HSE06 run on (100) Mg5Zn4 surface in I4/mmm, #139, 13.1 Å film finished: computed electronic band gap = 0.00 eV
PET-MAD-S 1.6 (machine-learned potential) run on (11-20) BaAuZnIn surface in R3m, #160, 9.1 Å film finished: surface energy σ = 0.71 J m⁻²
MACE-MPA-0+D3(BJ) (machine-learned potential) run on SnZrBr6 in C2/m, #12 finished: volume per atom = 33.4 Å3/atom
AM05 run on Ga4Al3P3As4 in R3m, #160, neutral arsenic vacancy (site 3 of 4), 42-atom cell, from the pure elements (remark: doubtful: it includes the strain energy of another functional's geometry) finished: energy of formation = 3.65 eV
HSE06 run on (110) TaRuCoGa surface in F-43m, #216, 6.4 Å film (remark: doubtful: it includes the strain energy of another functional's geometry) finished: surface energy σ = 2.45 J m⁻²
PBEsol run on (10-10) ScCoGe surface in P-62m, #189, 5.5 Å film finished: WF = 3.51 eV
PBEsol run on silver antimony sulfide (AgSbS2) in Pnma, #62 finished: frequency of the lowest Γ-point optical mode (negative values denote imaginary frequencies) = 16.52 cm-1
HSE06 run on Mg4PdAg2 in R-3m, #166, cadmium-for-silver substitution, 1 in 8 finished: substitutional energy = 0.20 eV
PBEsol run on copper germanate (CuGeO3), lithium-for-copper substitution in a sheet, 1 in 6 finished: WF = 6.50 eV
CAM-B3LYP run on CaTiN2 in Pmmn, #59, silicon-for-nitrogen substitution (6-fold site), 1 in 16 (remark: doubtful: the run may have ended in a false, metastable or unconverged electronic or spin state) finished: net spin magnetic moment per cell = 0.250 Bohr magnetons, largest on-site spin moment = 0.064 Bohr magnetons
PET-OMAD-S (machine-learned potential) run on TaWMo2Se8 in Cm, Nb substituting for Mo (site 1 of 2), 1 in 4 (remark: doubtful: it includes the strain energy of another functional's geometry) finished: substitutional energy = -0.66 eV
LDA run on Ag8P in I4/mmm, #139, neutral silver vacancy (next to 11 Ag and 1 P), 27-atom cell, Ag-rich (remark: doubtful: it includes the strain energy of another functional's geometry) finished: energy of formation = 1.34 eV
HSE06 run on Y6Ge2BiTe3 in C2/m, #12, neutral antisite bismuth on the tellurium sublattice (site 1 of 2), 36-atom cell finished: average DOS within approximately ±0.4 eV of the Fermi level = 0.162 states/eV per atom
MS1 run on MnNi2S6 in C2/m, #12 (remark: doubtful: it includes the strain energy of another functional's geometry) finished: E_form = -0.40 eV atom⁻¹
r2SCAN+D3(BJ) run on (100) Mg3Pt7 surface in C2/m, #12, 20.8 Å film finished: WF = 4.12 eV
HSE06 run on (11-20) YCu3P2 surface in P-3m1, #164, 5.9 Å film (remark: doubtful: it includes the strain energy of another functional's geometry) finished: surface energy σ = 1.16 J m⁻²
r²SCAN run on 1T-PtSe2 in P-3m1, Sn substituting for Se, 1 in 18 finished: average DOS within approximately ±0.4 eV of the Fermi level = 0.171 states/eV per atom
HSE06 run on (001) Nb2VC2 surface in C2/m, #12, 11.0 Å film (remark: doubtful: it includes the strain energy of another functional's geometry) finished: surface energy σ = 2.80 J m⁻²
r²SCAN run on BaSrAl4O8 in Imm2, #44, neutral hydrogen interstitial, 28-atom cell, from the pure elements (remark: doubtful: this method may have relaxed the cell to another structure than the given one) finished: energy of formation = 2.48 eV
HSE06 run on (100) BaMgBiH surface in P4/nmm, #129, 4.7 Å film finished: surface energy σ = 0.55 J m⁻²
LAK run on (010) LaSbP2 surface in Cm, #8, 4.0 Å film (remark: doubtful: it includes the strain energy of another functional's geometry) finished: surface energy σ = 0.47 J m⁻²
HSE06 run on (100) Au5Ag2Al surface in Pbam, #55, 5.6 Å film finished: computed electronic band gap = 0.00 eV
SCAN run on HfTiBr6 in P-31m, #162, selenium-for-bromine substitution, 16.7% Se finished: average DOS within approximately ±0.4 eV of the Fermi level = 0.078 states/eV per atom, DOS spin polarization near EF = 40.22 %, net spin magnetic moment per cell = 1 Bohr magnetons, largest on-site spin moment = 0.790 Bohr magnetons
PBEsol run on CuSn4 in Ccce, #68 finished: average DOS within approximately ±0.4 eV of the Fermi level = 0.431 states/eV per atom, highest zone-center phonon frequency of the computed cell = 158.6 cm-1